DFT results

With DFT (r2SCAN), we obtain for CoSnAs [Pmn21] an average volume per atom of 18 Å^3/atom.